Within r2SCAN+rVV10, the reaction Al* + 3 F* + 2 PMe3(g) → Al vacancy + AlF3(PMe3)2(g) at a top Al atom (originally bonded to 3 O and 3 F) on fluorinated (0001)-oriented alpha-phase Al2O3, fluorine areal density 15.3×10¹⁴ cm⁻² (1.37 nm² slab cell) (remark: not checked against measurements) is found to have an energy of the overall reaction per atom removed of 2.53 eV.
The reaction Al* + 3 F* + 2 Ga(NMe2)3(g) → Al vacancy + AlF(NMe2)2(g) + 2 GaF(NMe2)2(g) at a top Al atom (originally bonded to 5 F) on α-AlF3(01-12) at its fivefold site (1.92 nm² cell) was studied in ωB97M-V//r2SCAN+rVV10 (remark: r2SCAN+rVV10 missed its lab check on which materials etch), where its energy of the overall reaction per atom removed equals 6.02 eV.
Within r2SCAN+rVV10, the reaction Hf* + 4 F* + 3 CH3OH(g) → Hf vacancy + HfF(OCH3)3(g) + 3 HF(g) at a top Hf atom (originally bonded to 6 F) on HfF4(100) (1.52 nm² slab cell) (remark: this method missed its lab check on which materials etch) is found to have an energy of the overall reaction per atom removed of 4.96 eV.